- a-HfO2 with an OH site density of 6.7 sites/nm², reaction [C5H13O2Si]* + MoCl5 → Cl* + [C5H13O2Si]MoCl4* at a full inhibitor layer of trimethoxy(propyl)silane (bound by Si(nPr)(OMe)3 + H* → SiC5H13O2* + CH4O; 2.5 per nm²), 1.19 nm² cell, gas at 10 Pa: transition-state theory on HSE06-D3(BJ)//r2SCAN+rVV10 (remark: not checked against measurements; an unconfirmed saddle; its electronic state is in doubt; one patch of a glass that a learned potential made; the product can fall back, so it assumes a further step that takes 1 s; with estimated vibrations) base-10 logarithm of the per-site net rate in s⁻¹ at 250 °C, assuming no competing reactions -17.3, base-10 logarithm of the per-site net rate in s⁻¹ at 400 °C, assuming no competing reactions -16.5, base-10 logarithm of the per-site net rate in s⁻¹ at 550 °C, assuming no competing reactions -15.9